First-principles data

cubic MgO (space group Fm-3m), phosphorus replacing oxygen (P_{O}), charge 0, spin 1/2, about D3d symmetry by PBEsol on HSE06 geometries -> total net spin on magnesium atoms 0.15 electrons, total net spin on oxygen atoms 0.31 electrons, total net spin on phosphorus atoms 0.54 electrons
alpha-quartz SiO2 (space group P3221), Mg on Si's site next to N on O's site, charge -1, spin 1, about C1 symmetry by DD-PBE0 on HSE06 geometries -> total net spin on magnesium atoms 0.00 electrons, total net spin on nitrogen atoms 1.85 electrons, total net spin on oxygen atoms 0.12 electrons, total net spin on silicon atoms 0.02 electrons
β-Si3N4, oxygen-magnesium pair (O_{N}–Mg_{Si}), charge 0, spin 1/2, on the N site with 3 Si at a mean 1.74 Å, about C1 symmetry by PBEsol on HSE06 geometries -> total net spin on magnesium atoms 0.00 electrons, total net spin on nitrogen atoms 0.98 electrons, total net spin on oxygen atoms 0.00 electrons, total net spin on silicon atoms 0.02 electrons
rutile SnO2, magnesium replacing tin (Mg_{Sn}), charge 0, spin 1, about C2v symmetry by PBEsol on HSE06 geometries (remark: not a gapped ground state in this method) -> total net spin on magnesium atoms -0.01 electrons, total net spin on oxygen atoms 2.05 electrons, total net spin on tin atoms -0.05 electrons